Ni2PdBr6 (C2/m), double counting: following, kelvin: 600 | PBEsol+DMFT at 600 K | share of the density of states projected onto magnetic ions at the poorer edge of that gap 34 %